DFT results

Sr2ZrTiO6 in P4mm | PBE | formation energy from the elements -3.2 eV/atom
Ge3Sn5 in Cm, monoclinic, ε_[010] = +2%, uniaxial | rSCAN | D(E) averaged from about 0.2 eV below to about 0.2 eV above EF 0.055 states/eV per atom
C5NbTa2Ti2 in R3m, rhombohedral, ε_[1-100] = -1%, uniaxial | LDA | cell volume per atom 10 Å³ per atom
Al3InN4 in P-43m, cubic | PET-OMat-S (machine-learned potential) (remark: without LO-TO splitting) | highest phonon wavenumber at q = 0 (without LO–TO splitting) 676 cm-1
Al2O6PbZr in R32, rhombohedral | r2SCAN | cell parameter a 5.296 Å | c 12.91 Å | crystal density 7.121 g cm⁻³ | mean distance to the closest neighbouring atom 1.972 Å
CHfN2Nb2 in P3m1, trigonal, shear strain of +6.75% between the [1-100] and [0001] directions | PBE | D(E) averaged from about 0.2 eV below to about 0.2 eV above EF 0.402 states/eV per atom
AlAs3Ga2 in C2221, orthorhombic | r²SCAN+D3(BJ) (remark: doubtful: it includes the strain energy of another functional's geometry) | formation energy from the elements -0.5 eV/atom
BrNNaTi in R3m, rhombohedral, +3% biaxial (0001) strain at constant perpendicular cell length | PBEsol | magnetization M 0.2 Bohr magnetons per atom